Simulation summary

formula  space group  method  magnetization M [μB/atom]
Cr-Pd-Au compound CrPd14Au  P4/mmm  r²SCAN  0.01